Computed values

Ti$_{9}$Zn$_{6}$Sn$_{2}$N$_{6}$ (space group P$\bar{1}$, No. 2)
functional: r2SCAN
shear modulus: 46 GPa
Young's modulus: 117 GPa

PbBi$_{3}$Te$_{6}$ (space group R$\bar{3}$m, No. 166)
functional: r2SCAN+rVV10
shear modulus: 11 GPa
Young's modulus: 30 GPa